Task: estimate the r²SCAN+D3(BJ) result for Cl substituting for S in Zr2PS2 (R-3m) (1 in 14).
Answer: ΔE_sub -0.40 eV

Task: estimate the SG4 result for Zn on the Ta site (Zn_Ta) in theta-TaN (No. 187) (substituted fraction x = 1/18) (remark: doubtful: it includes the strain energy of another functional's geometry).
Answer: ΔE_sub 4.19 eV

Q: What does HSE12 give for Cd2 Hg1 Se1 Te2 (No. 36)?
A: The computed lowest direct bandgap is 1.247 eV.

Q: What does PBEsol give for As1 B4 P2 Sb1 (No. 8)?
A: The minimum optical phonon frequency ω_min at the Γ point (imaginary modes negative) is 121.3 cm⁻¹.

Q: What does rev-vdW-DF2 give for Se on the O site (Se_O) (4-fold site) in Ca5 Ir3 O12 (No. 189) (substituted fraction x = 1/24)?
A: The density of states N(E) averaged over approximately EF ± 0.4 eV is 0.574 states/eV per atom.

Q: What does HSE06 give for Hg on the Zn site (Hg_Zn) in N1 Ni6 Zn2 (No. 123) (substituted fraction x = 1/8)?
A: The density of states N(E) averaged over approximately EF ± 0.4 eV is 0.414 states/eV per atom.

Q: What does LDA give for a two-dimensional crystal of F1 In1 Se1 (No. 12) (2 layers thick)?
A: The IP is 6.16 eV.

Q: What does HSEsol give for a (0 0 1)-oriented Hf5 Ir6 Mg1 surface (No. 71) (slab thickness = 13.0 Å) (remark: doubtful)?
A: The density of states N(E) averaged over approximately EF ± 0.2 eV is 0.543 states/eV per atom.

Q: What does PBEsol give for the (100) surface of RhAl8 (I4/mmm) (4.2 Å film) (remark: doubtful)?
A: The density of states N(E) averaged over approximately EF ± 0.2 eV is 0.614 states/eV per atom.

Q: What does r2SCAN give for As3 Cd3 Pb2 Sb3 Sn1 (No. 8)?
A: The density of states N(E) averaged over approximately EF ± 0.4 eV is 0.137 states/eV per atom, the isotropic shear modulus μ (Hill approximation) is 16.50 GPa, the E_Hill is 43.77 GPa, the energy of mixing ΔE_mix (reference states: CdSnAsSb and CdPbAsSb, both in space group R3m) is -0.779 meV/atom, the ν (Hill average) is 0.327 and the longitudinal sound velocity vl (polycrystalline) is 3.212 km/s.

Task: estimate the r2SCAN result for ZnReF6 (R-3).
Answer: a 5.080 Å, cell length c 13.92 Å, D_calc 5.853 g/cc, mean nearest-neighbour distance 1.968 Å and shortest interatomic contact 1.961 Å

Q: What does HSE06 give for the (110) surface of Sc3Ru2Cu (P4/mmm) (9.1 Å film)?
A: The work function is 3.92 eV.

Q: What does PBEsol give for Pb4TeSO10 (Cm)?
A: The heat of formation is -1.23 eV per atom.

Task: estimate the GW (G0W0 from r²SCAN) result for a (1 1 0)-oriented K2 Pt1 surface (No. 225) (slab thickness = 10.6 Å).
Answer: computed energy band gap 2.46 eV

Task: estimate the r2SCAN result for Nb on the Cu site (Nb_Cu) in Cu1 O1 (No. 131) (substituted fraction x = 1/16) (remark: doubtful: a missing or small moment may come from starting with too little spin, or none).
Answer: density of states N(E) averaged over approximately EF ± 0.4 eV 0.594 states/eV per atom

Task: estimate the AM05 result for In on the Ti site (In_Ti) (site 1 of 2) in La2 O9 Si1 Ti2 (No. 12) (substituted fraction x = 1/4).
Answer: largest on-site spin moment 0.175 μ_B

Task: estimate the HSE06 result for Zn substituting for Cu in VAu6Cu (Pmmm) (1 in 4) (remark: doubtful: it includes the strain energy of another functional's geometry).
Answer: ΔE_sub -0.51 eV

Q: What does HSE06 give for orthorhombic GeS (Pnma)?
A: The computed largest gap near EF is 1.944 eV and the computed energy separation between the highest filled and lowest empty states is 1.944 eV.
Measurements on it find a band gap of 1.65 eV (orthorhombic, direct).

Task: estimate the HISS result for Mo1 Nb3 Ta2 W6 (No. 71).
Answer: volume per atom 16.4 A^3/atom

Task: estimate the SevenNet-0 (machine-learned potential) result for a neutral Hf-on-Ru antisite defect (Hf_Ru) in Hf1 Ni1 Ru1 Si2 (No. 119) (25-atom simulation cell, with respect to the elemental phases).
Answer: E_form 1.45 eV

Task: estimate the PBEsol result for the (110) surface of Po (Pm-3m) (11.7 Å film).
Answer: surface energy 0.35 J/m^2

Q: What does r2SCAN give for a (0 1 0)-oriented S1 V1 surface (No. 62) (slab thickness = 4.7 Å)?
A: The work function is 4.37 eV.

Task: estimate the PBEsol result for Zr on the vanadium site (Zr_V) (site 1 of 2) in Nb2 O11 Sr1 V2 (No. 8) (substituted fraction x = 1/4).
Answer: total spin moment per cell 0.999 μ_B and largest on-site spin moment 0.381 μ_B

Q: What does MACE-MPA-0 (machine-learned potential) give for a (0 1 0)-oriented O2 Te1 surface (No. 43) (slab thickness = 10.6 Å)?
A: The surface energy is 0.46 J/m^2.